Co2NiPt3Cu6 (No. 12) by EAM (force field) → bulk modulus B 156 GPa
Y2Rh3Cu (R-3m) by DFT (PBEsol) → bulk modulus B 155 GPa
Ca4BiTe2I (No. 139) by DFT-LDA → bulk modulus B 39 GPa
MgTiZnPt (No. 216) by MACE-MPA-0 (machine-learned potential) → bulk modulus B 121 GPa
SnGe3Si6 (I-4m2) by PET-MAD-S 1.6 (machine-learned potential) → bulk modulus B 76 GPa
BaAg2Al (No. 166) by DFT (PBEsol) → bulk modulus B 46 GPa
Cs2TlInO4 (P2/m) by MACE-MPA-0 (machine-learned potential) → bulk modulus B 74 GPa
Cd3Zn2Se2Te3 (No. 160) by DFT (PBEsol) → bulk modulus B 47 GPa
NaGeNO (No. 59) by DFT (PBEsol) → bulk modulus B 121 GPa
SrPdH6 (No. 166) by DFT (PBEsol) → bulk modulus B 38 GPa
GaAl3Sb4 (No. 115) by PET-OMAD-S (machine-learned potential) → bulk modulus B 47 GPa
L12 Cu3Al (No. 221) by PET-OMAD-S (machine-learned potential) → bulk modulus B 137 GPa
ScTlSe2 (No. 194) by DFT (PBEsol) → bulk modulus B 49 GPa
Ca2HgNBi (No. 123) by HSE06 hybrid DFT → bulk modulus B 62 GPa
Sr2MgSe3 (P-3m1) by PET-OMat-S (machine-learned potential) → bulk modulus B 46 GPa
InGa2Al2As5 (No. 119) by PET-OMat-S (machine-learned potential) → bulk modulus B 59 GPa